First-principles data

With HSE06, we obtain for H-decorated O vacancy near the interface of amorphous HfO₂ on amorphous InGa₃Zn₂O₈ (2.5 Å into the amorphous InGa3Zn2O8 from interface 1) (remark: one site in one model; includes a wider rearrangement of the stack; a lower structure may be missing; the passivant doesn't stay bonded at the defect; not checked against measurements) an EB, positive when bound, relative to interstitial H 4.9 Å deep in amorphous InGa₃Zn₂O₈, EF = E_VBM of amorphous InGa₃Zn₂O₈ of 0.16 eV and a binding energy versus interstitial H 4.9 Å into amorphous InGa₃Zn₂O₈, positive if bound, EF at the center of the a-InGa₃Zn₂O₈ band gap of 0.16 eV.
With PBE0-D3(BJ)//ωB97X-D3(BJ), we obtain for the gas-phase reaction HfCpCl3 + cyclo[OSiH2OSiH2] → Hf(OSiH2OSiH2(cyclo[CHCHCHCHCH]))Cl3 (second reactant: a molecular model of a siloxane ring of two Si; surface modeled: silica) (remark: not checked against measurements) a ΔHr(T = 298 K) of -50.2 kJ/mol.
Calculations on the reaction Mo(CO)5* + H2 → MoH(CO)5* + H* (with that H on an atom that held the fragment) on TiN(111), with a full layer of O in the places of the next N, and H on one O in three, carrying the product of Mo(CO)6 → Mo(CO)5* + CO (0.93 nm² cell, gas at 10 Pa) with transition-state theory on optB88-vdW//r2SCAN+rVV10 (remark: not checked against measurements; other bonds change too; the precursor's own reaction is doubtful; the product can fall back, so it assumes a further step that takes 1 s; the saddle may be that of another motion; with estimated vibrations) yield a log10(net TOF / s⁻¹) at 150 °C, without competing reactions of -15.2, a log10(net TOF / s⁻¹) at 250 °C, without competing reactions of -13.9, a log10(net TOF / s⁻¹) at 350 °C, without competing reactions of -13.0 and a log10(net TOF / s⁻¹) at 450 °C, without competing reactions of -12.3.
Calculations on an inhibitor layer of aniline (bound by aniline + OH* → C6H6N* + H2O) on amorphous Ta2O5 with 4.7 OH per nm² (1.27 nm² cell) with r2SCAN+rVV10 (remark: this method missed its lab check on layers' densities and losses; one patch of a glass that a learned potential made; the full layer is unfavourable at 200 °C and 100 Pa; the slab has a lower form) yield a reaction energy per additional molecule on increasing the coverage from 3.1 to 3.9 nm⁻² of 0.34 eV.
With RPBE on rescaled r2SCAN geometries (VASP), we obtain for Sb on Au's site at the intrinsic stacking fault on (111) in Au in Fm-3m (relative to its site in the bulk) (remark: not checked against measurements) a site energy ΔE in a hexagonal (ABA) stacking environment, 1.2 Å from the central plane of the planar defect of -0.088 eV and a site energy at 3.6 Å from the fault center (cubic stacking) of -0.043 eV.
With PBE0-D3(BJ)//ωB97X-D3(BJ), we obtain for the gas-phase dissociative electron attachment e⁻ + Rh(EtCp) → Rh⁻ + EtCp (remark: not checked against measurements; an atom's spin-orbit lowering may be too small) a thermochemical reaction threshold ΔE(0 K) of 2.09 eV.
Calculations on a Ta atom (bonded to 5 Cl, and to O of the surface) of intact adsorbed TaCl5 on non-crystalline HfO₂ carrying 6.7 OH per nm² of surface (coverage 0.84 per nm²) with r2SCAN ΔSCF on r2SCAN+rVV10 geometries (remark: not checked against measurements; one small patch, and a learned potential made the glass; a bond of the surface opens; less sure for a transition metal in a compound) yield a Ta 4f7/2 CLS relative to Ta coordinated to 5 Cl in an isolated TaCl₅ molecule of -2.67 eV, an initial-state contribution to the tantalum 4f7/2 chemical shift from tantalum with 5 bonded chlorine neighbours in TaCl₅ vapour of -1.69 eV and a Ta 4f7/2 final-state shift (screening part only) vs. Ta bonded to 5 Cl in TaCl₅(g) of -0.98 eV.
Calculations on a freestanding 0.63 nm (110) film of cubic rhodium aluminide in Pm-3m, no. 221 (3 atomic layers, with 8 F atoms/nm² adsorbed in an ordered layer on the top face, 300 K, current along [1-10]) with PBEsol on rescaled r2SCAN geometries (remark: not checked against measurements) yield a ballistic conductance per unit width at E − EF = -0.2 eV of 3.56 G₀/nm, a ballistic conductance per unit width at E − EF = -0.1 eV of 3.06 G₀/nm, a ballistic conductance per unit width at E − EF = +0.1 eV of 3.00 G₀/nm and a ballistic conductance per unit width at E − EF = +0.2 eV of 2.80 G₀/nm.
Calculations on F_O in amorphous In-Ga-Zn-O (In:Ga:Zn = 5:1:6) (at an O site originally bonded to Ga at 1.87 Å, Zn at 2.02 Å, Zn at 2.10 Å, Zn at 2.14 Å) with HSE06 (relaxed in HSE06) (remark: a learned potential made the glass; not checked against measurements; one site in one model; may include the glass's own relaxation) yield a (-/+) CTL below the CBM of -0.71 eV.
With ωB97X-D3(BJ), we obtain for gaseous AlHBr2⁺ (doublet, cation of: dibromohydridoaluminium) an Al–H interatomic distance of 1.542 Å, a central atom–ligand distance d(Al–Br) of 2.280 Å, a bromine–aluminum–bromine angle of 80 ° and a Br–Al–H valence angle of 140 °.
Calculations on an ordered monolayer of the carboxylic acid C9H18O2 (R-COOH → RCOO* + ½ H2, R = octyl) on bare Ta(110) surface (3.72 molecules per nm², 2 per cell) with r2SCAN+rVV10 on rev-vdW-DF2 geometries (remark: this kind of calculation missed its lab check; such changes were mostly too negative; a carboxylate has bent over, and binds through its carbon too) yield a work function change upon coating of -1.51 eV.
With LAK + Boltzmann transport with a constant mean free path, we obtain for hexagonal NiP₂Zr₂ in P6₃/mmc, no. 194 (r2SCAN structure) (remark: not checked against measurements) a three-axis-averaged transverse orbital Δρ/ρ(0) at Bℓ = 100 T nm (ℓ the mean free path) of 2.9 %, a three-axis-averaged transverse orbital Δρ/ρ(0) at Bℓ = 1000 T nm (ℓ the mean free path) of 80 %, a longitudinal orbital magnetoresistance Δρ/ρ at Bℓ = 100 T nm, averaged over three axes of 1.2 % and a longitudinal orbital magnetoresistance Δρ/ρ at Bℓ = 1000 T nm, averaged over three axes of 14 %.